Calculated properties

Formula; Symmetry; Functional; Result
Hf2Mg3Ni2; Cmmm; DFT (r2SCAN); "elastic constant C44 27.9 GPa; elastic constant C55 66.1 GPa; elastic constant C66 75.6 GPa"
C16H8Cl2Cu2N4O2; P-1; r2SCAN+rVV10; "elastic constant C45 2.0 GPa; elastic constant C46 -7.4 GPa; elastic constant C56 -0.9 GPa"
CaZnSiO4·H2O; Cc; DFT (r2SCAN); "elastic constant C44 52.6 GPa; elastic constant C55 38.0 GPa; elastic constant C66 57.5 GPa; elastic constant C15 4.0 GPa; elastic constant C25 1.0 GPa; elastic constant C35 -8.2 GPa"
B6CrO18ScSr6; R-3; r2SCAN+U; "elastic constant C11 152 GPa; elastic constant C12 53.7 GPa; elastic constant C13 63.7 GPa; elastic constant C33 220 GPa; elastic constant C44 54.0 GPa; elastic constant C14 0.7 GPa"